Calculated properties

At the HSE06 on r2SCAN geometries level, an In atom (neighbours O at 2.10, 2.11, 2.12, 2.15 and 2.23 Å; nearest metal Zn at 2.98 Å; 4.83 Å from the defect) at an O vacancy holding one H (charge 0; as H on metal; the missing O was bonded to 1 Ga and 2 Zn; nearest metals Zn at 1.7 Å, Ga at 1.8 Å, Zn at 2.1 Å, Zn at 3.1 Å and Zn at 3.2 Å) in amorphous multicomponent oxide with In, Ga and Zn cations in a mole ratio of 1:1:4 (remark: not checked against measurements; a learned potential made the glass; it may ionize in a larger cell; this method's Ga and In couplings were 30 to 70% too small in two measured radicals; the isotropic part lacks core polarization; this form is never the stable one in HSE06) shows an isotropic hyperfine constant A_iso of ¹¹⁵In of 130 MHz, a ¹¹⁵In A-tensor principal value (smallest by absolute value) of 127 MHz, an intermediate-magnitude principal value of the ¹¹⁵In hyperfine tensor of 128 MHz and a ¹¹⁵In hyperfine interaction along the principal axis of strongest coupling of 136 MHz.
According to PBE0-D3(BJ) on r2SCAN+rVV10 geometries, the reaction Ge-Se + HF → Ge-F + H-Se of one molecule with one Ge-Se bond in vitreous GeSe (site selected for a low-lying product state, Ge–Se distance 2.4 Å, first shell of 4 Se for the attacked Ge and 2 Ge for the leaving Se, Ge–Se–Ge = 94°) (remark: the same calculation in r2SCAN+rVV10 missed its lab check on reaction energies; a learned potential made the glass) has a ΔEr with respect to the isolated gas molecule and the empty glass host (exothermic if < 0) of -0.08 eV.
According to r2SCAN-D4/SMD//B3LYP-D4, Ge–O bond cleavage in Ge(SiH3)3-OH (a cluster model of SiGe) by H3PO4 in aqueous solution (3 additional explicit H₂O, etchant at 1 mol L⁻¹, alternative pathway (associative) rather than the lowest found) (remark: this method missed its lab check; rough, as a constrained structure stands in for a saddle) has a largest free energy barrier at 25 °C measured from the reactants or any preceding minimum of 46.6 kJ mol⁻¹.
According to rev-vdW-DF2//r2SCAN+rVV10, the ligand transfer F* + HI → I* + HF, which hands I to a top Ga atom (originally bonded to 5 F) on 5-coordinated surface site of GaF3 (01-12) (2.01 nm^2 surface supercell) (remark: not checked against measurements; the product has a lower form) has a ΔE (separated reactants → separated products) of 0.48 eV and a desorption energy of the product molecule of 0.65 eV.
At the r2SCAN+rVV10 level, perovskite BaZrO3 with 1 Sc and 1 Nb both substituting for Zr per 8 formula units (most stable ordering identified (C2/m), optimized at zero stress) (remark: not checked against measurements; its symmetry isn't settled) shows an avg. bond distance for Ba of 2.951 Å, a minimum bond length around Ba of 2.905 Å, a CN_eff(Ba) of 12.0, a greatest distance of any Ba atom from its ideal site of 0.05 Å, an avg. bond distance for Zr of 2.093 Å and a minimum bond length around Zr of 2.074 Å.
According to DFT-HSE06, Au on Si's site next to Se on Si's site in diamond cubic Si (Fd-3m) (in its lowest form at each charge) has a relaxation volume in charge state -1 with the Fermi level at the valence band maximum of 7.9 Å³, a ΔV_rel (q = -1, EF = EC) of 10.8 Å³, a slope of defect formation energy vs. (001) biaxial tensile strain, charge state -1, Fermi level at VBM of -61 meV/%, a dE_f/dε for uniaxial stress ∥ [110] (ε > 0 in tension, q = -1, EF = E_VBM, min. over orientations) of -33 meV/% and an upper limit over orientations of the formation energy vs. tensile strain slope, uniaxial stress along [110], charge -1, Fermi energy at the valence band edge of -24 meV/%.
According to TASK, (V_O + F) near the interface of amorphous SiO2 with overlying monoclinic HfO2(001) (distance from interface 1 into the amorphous SiO2: 0.6 Å) (remark: one site in one model; shallow levels aren't counted; includes a wider rearrangement of the stack; its depth differs with its charge) has a most stable charge state for EF at the valence band maximum of monoclinic HfO2 of 1 e and a q_stable (EF at CBM of m-HfO2) of -1 e.
According to HSE06 on r2SCAN geometries, an O atom (bonded to 2 In and 1 Zn; 3.83 Å from the defect) at interstitial H (charge +1; as a hydroxyl; nearest metals In at 2.5 Å, In at 2.6 Å, In at 2.7 Å, Ga at 2.7 Å and Zn at 3.0 Å) in amorphous multicomponent oxide with In, Ga and Zn cations in a mole ratio of 5:1:6 (remark: such values missed their lab check; a learned potential made the glass) has a ¹⁷O quadrupole coupling constant (C_Q) of 3.61 MHz.
At the r2SCAN+rVV10 level, the band of the bend of OH bonded to Si (mixed with the Si-O stretch of OH bonded to Si; motion of the slab's own bonds; 3 modes per cell) at the reacting site after the step O-H* + HfBr4 → O-HfBr3* + HBr on α-cristobalite SiO2(101) surface with 4.9 single silanol groups per nm² (supercell cross-section 1.6 nm²) (remark: not checked against measurements; the product may have lower forms; less sure, as it couples to atoms that were held) shows an infrared band strength per cell for out-of-plane polarisation of 160 km/mol.
According to RPBE on r2SCAN geometries, an Au substitutional on Zr in ZrC (Fm-3m) (chemical potentials bounded by the elemental phases or spontaneous vacancy formation, competing compounds not considered) (remark: not checked against measurements) has a dissolution energy of Au from bulk Au (Zr-rich) of 5.82 eV and a dissolution energy of Au from bulk Au (C-rich) of 4.94 eV.
At the r2SCAN with a full core hole level, an O atom (neighbours Ga at 1.81 Å (which has 4 O), In at 2.09 Å (6 O), In at 2.14 Å (6 O)) in InGaZnO4 (amorphous, quench rate = 270 K/ps) (no defects, quench #6, broadening = 1 eV, energy calibrated to expt. ZnO peak) (remark: such values missed their lab check; a learned potential made the glass) shows an O K-edge onset energy (σ = 0.25 Mb) of 532.25 eV, an O K-edge absorption centroid position in the 528–548 eV window of 538.42 eV, a 1st peak energy in O K-XANES (of 2 peaks) of 534.4 eV and an O K-edge absorption peak energy (2nd of 2 peaks) of 539.4 eV.
At the r2SCAN+rVV10//rev-vdW-DF2 level, the reaction Rh(EtCp)(cod)* → Rh(cod)* + (EtCp)* on Rh(111) precovered with 5.7 CO per nm² (1.57 nm² cell, cod: 1,5-cyclooctadiene) (remark: the same calculation in rev-vdW-DF2 missed its lab check on clean surfaces' barriers; any barrier to entering the layer is left out; the saddle is mainly another motion than the bond's breaking; the slab's lower magnetic state isn't used) shows a transition-state energy referenced to the vapour-phase reactant of -2.84 eV.
At the DFT-r2SCAN level, SiGe (F-43m) with Mg replacing 1.56% of the Si atoms (3.7×10²⁰ cm⁻³) (neutral dopants arranged periodically in an ordered alloy, fixed undoped r2SCAN cell, without spin-orbit interaction) (remark: not checked against measurements; its carriers are neither clearly free nor bound; the valence band edge is ill-defined) shows a calculated mean energy of the minority-spin in-gap impurity band above the valence band maximum of 0.08 eV, a calculated offset from the valence band maximum to the lower edge of the minority-spin in-gap dopant band of 0.00 eV, a calculated upper limit of the minority-spin band of impurity gap states above the valence-band maximum (VBM) of 0.22 eV, a minority-spin in-gap impurity band filling of 26 %, a Mg character of the minority-spin in-gap impurity band of 3 % and a contribution of the atoms neighboring Mg to the minority-spin in-gap impurity band of 29 %.
At the LAK with a full core hole on r2SCAN geometries level, an O atom (neighbours Ga at 1.82 Å (which has 4 O), In at 2.11 Å (5 O), In at 2.12 Å (6 O); 2.75 Å from the defect) at an O vacancy (charge +2; the missing O was bonded to 1 In and 2 Ga; nearest metals In at 2.2 Å, Ga at 2.4 Å, Ga at 3.2 Å, In at 3.7 Å and Ga at 3.8 Å) in amorphous multicomponent oxide with In, Ga and Zn cations in a mole ratio of 3:2:1 (broadening = 1 eV, energy calibrated to expt. ZnO peak) (remark: not checked against measurements; a learned potential made the glass) shows an O K-edge absorption intensity at the top of peak 1 of 3 (as a cross section) of 1.25 Mb, a maximum cross-section σ_max of O K-edge absorption peak 2 of 3 of 0.59 Mb and a peak absorption cross section σ_peak at the oxygen K edge (3rd peak out of 3) of 0.38 Mb.
According to HSE06 on r2SCAN geometries, an O atom (bonded to 1 In, 1 Ga and 2 Zn; 3.41 Å from the defect) at an O vacancy holding one H (charge -1; as H on metal; the missing O was bonded to 1 In and 2 Zn; nearest metals Zn at 1.8 Å, In at 1.9 Å, Zn at 1.9 Å, In at 3.1 Å and Ga at 3.5 Å) in amorphous multicomponent oxide with In, Ga and Zn cations in a mole ratio of 3:1:2 (remark: such values missed their lab check; a learned potential made the glass; it may ionize in a larger cell; metals trap two of the electrons, and in HSE06 such forms are almost never as stable as charge +1; the sign means little, as η is near 1) has a ¹⁷O quadrupole coupling constant (C_Q) of -2.25 MHz.
According to CCSD(T) with measured sublimation enthalpies and rev-vdW-DF2's formation energy of the solid, the reaction Sc(MeCp)3(g) + 1/3 Si3H8(g) → ScSi(s) + 3 cyclo[C(CH2)CHCHCHCH](g) + 17/6 H2(g) has a reaction enthalpy ΔH at T = 298 K of 5.17 eV.
At the HSE06 on r2SCAN+rVV10 geometries level, layered hexagonal (held flat) Al0.67Sc0.33N with Y on 16.7% of the cation sites (clamped to the wurtzite phase's (0001) plane at 0% biaxial strain, one quasi-random Al24Sc16Y8N48 cell) (remark: not checked against measurements) shows a valence-band edge referenced to that of the wurtzite film, with anion-site alignment of 1.15 eV and a conduction-band minimum (CBM) position vs. that of the WZ film, with energies lined up at the anions of -0.78 eV.
At the binary-encounter-Bethe (BEB) theory on G0W0 levels//ωB97X-D3(BJ) level, gaseous Nb(SH)5 (name: pentakis(sulfanyl)niobium) (remark: not checked against measurements) shows a 70 eV total electron ionisation (EI) cross-section of 26.8 Å², a 100 eV total electron ionisation (EI) cross-section of 25.0 Å², a 200 eV total electron ionisation (EI) cross-section of 18.7 Å², a 500 eV total electron ionisation (EI) cross-section of 10.5 Å² and a 1000 eV total electron ionisation (EI) cross-section of 6.21 Å².
According to DFT-r2SCAN, a Fe substitutional on Nb in trigonal LiNbO3 has a shortest Fe–O bond length, q = +4 of 1.77 Å, a Fe off-site displacement, q = +4 of 0.64 Å, a shortest Fe–O bond length, q = +3 of 1.71 Å, a Fe off-site displacement, q = +3 of 0.40 Å, a shortest Fe–O bond length, q = -3 of 1.97 Å and a Fe off-site displacement, q = -3 of 0.09 Å.
At the LAK on r2SCAN geometries level, a Zn atom (bonded to 5 O at 1.95 to 2.11 Å) in amorphous ternary oxide containing gallium and zinc in a mole ratio of 5 to 1 (defect-free, melt-quenched sample 8) (remark: such values missed their lab check; a learned potential made the glass; the sign means little, as η is near 1) shows a nuclear quadrupole coupling constant C_Q of ⁶⁷Zn of -12.8 MHz.
According to LAK ΔSCF on r2SCAN geometries, a Ga atom (neighbours O at 1.83, 1.87 and 1.88 Å; H at 1.60 Å; nearest metal Ga at 3.04 Å; 1.6 Å from the defect) at an O vacancy holding one H (charge -1; as H on metal; the missing O was bonded to 1 In, 1 Ga and 1 Zn; nearest metals Ga at 1.7 Å, In at 2.0 Å, Zn at 2.2 Å, Ga at 3.2 Å and Ga at 3.7 Å) in amorphous In-Ga-Zn oxide (In:Ga:Zn = 1:4:1) (remark: not checked against measurements; a learned potential made the glass; metals trap two of the electrons, and in HSE06 such forms are almost never as stable as charge +1; without the cell's charged background, about 0.2 eV higher per unit of positive charge) has a ΔBE(Ga 2p) relative to the Ga mean in the defect-free film of 0.22 eV.
At the DFT-HSE06 level, V_O with added F near the a-Al2O3/a-SiO2 interface (distance from interface 1 into the amorphous Al2O3: 1.2 Å) (remark: one site in one model; a nearby site is lower; a lower state of another sort isn't counted; includes a wider rearrangement of the stack; a lower structure may be missing; not checked against measurements) shows a binding energy (positive if bound) relative to interstitial F 5.1 Å into the amorphous Al2O3, Fermi level at the VBM of amorphous Al2O3 of 1.87 eV.
According to r2SCAN on HSE06 geometries, Au on Ga's site in zinc-blende GaP (F-43m) (charge +1, spin 3/2, about Td symmetry, nucleus: P with 4 Ga at 2.36 Å, 9.74 Å from the atom with the most spin, mean of 12 alike) (remark: the ground state is unsure; the isotropic part lacks core polarization) has an A_iso(³¹P) of 4.03 MHz and an anisotropic part of the ³¹P hyperfine tensor, (A∥ − a_iso)/2 of 1.16 MHz.
According to BEEF-vdW on rev-vdW-DF2 geometries, an ordered monolayer of the thiol C12H10S (R-SH → RS* + ½ H2, R = biphenyl-4-yl) on bare RuAl(110) (3.19 molecules per nm², 2 per cell) (remark: this kind of calculation missed its lab check; r2SCAN+rVV10's magnetism here may be an artefact; such changes were mostly too negative; a ring has leant over, and binds through its carbons) has a work function shift relative to the uncoated surface of -1.03 eV.
At the r2SCAN on HSE06 geometries level, La on Hf's site next to Lu on Hf's site in monoclinic HfO2 (P21/c) (charge -1, spin 1/2, about C1 symmetry, nucleus: O with 3 Hf at 2.13 to 2.21 Å and 1 La at 2.43 Å, 4.45 Å from the atom with the most spin) (remark: this charge is never the stable one) shows a quadrupolar coupling constant χ of oxygen-17 of 0.86 MHz and an atomic spin population (Voronoi partitioning) of 0.017 electrons.
According to ωB97X-D3(BJ), the reactant complex of the gas-phase oxidative addition Rh(EtCp)(CO) + CH3OH → RhH(CH3O)(EtCp)(CO) (singlet) has an entropy difference ΔS vs. free reactants (298 K, 1 bar) of -164.1 J/(mol K) and a q_Hirshfeld (first reactant fragment) of -0.17 e.
At the DD-PBE0 on HSE06 geometries level, a Li substitutional on Mg paired with H in an interstitial position in rock-salt MgO (charge -1, spin 1/2, about C3v symmetry, nucleus: O with 6 Mg at 2.07 to 2.14 Å and 1 H at 2.28 Å, 2.28 Å from the atom with the most spin) (remark: this charge is never the stable one) shows a ¹⁷O isotropic hyperfine coupling constant of -28.2 MHz, a uniaxial hyperfine constant b of the oxygen-17 nucleus (A∥ = a + 2b) of -6.12 MHz, a quadrupolar coupling constant χ of oxygen-17 of 0.10 MHz and an atomic spin population (Voronoi partitioning) of 0.034 electrons.
At the DFT-PBEsol level, a single Mn adatom at a close-packed step of Al(100) (remark: the same calculation in r2SCAN+rVV10 missed its lab check on metal adatoms; the adatom is metastable, as it's lower once it enters or rearranges the surface) shows an adatom binding energy at the foot of the step, relative to the free atom (negative if bound) of -3.472 eV.
According to dielectric-dependent range-separated hybrid r2SCAN, Al-for-Sn substitution in suspended single-layer SnSe with puckered (phosphorene-like) structure (remark: a further charge may be stable) has a stable defect charge q (EF = midgap) of 1 e, a q_max (stable charge states) of 1 e and a minimum stable charge state of -1 e.
According to r2SCAN-D4//ωB97X-D3(BJ), the gas-phase dissociation Cr(CO)4(PF3) → Cr(CO)4 + PF3 (remark: not checked against measurements) has a 0 K bond dissociation energy of 1.65 eV.
At the DFT-HSE06 level, a Cu substitutional on Al in rhombohedral perovskite LaAlO3 (total magnetic moment 1 μB for q = -1 and 0 μB for q = -2) (remark: such values missed their lab check) shows a luminescence band width at 0 K for capture of a hole by the defect with charge -2 of 0.50 eV.
At the DFT-r2SCAN level, a Ga atom (bonded to 4 O; 3.75 Å from the defect) at an O vacancy holding one H (charge +1; as H on metal; the missing O was bonded to 1 In and 2 Ga; nearest metals Ga at 1.6 Å, In at 2.1 Å, Ga at 2.1 Å, In at 3.5 Å and Ga at 3.7 Å) in amorphous ternary oxide containing indium and gallium in a mole ratio of 1 to 1 (remark: such values missed their lab check; a learned potential made the glass; the sign means little, as η is near 1) shows a NQCC C_Q for Ga-71 of 17.1 MHz and an electric field gradient asymmetry parameter of 0.95.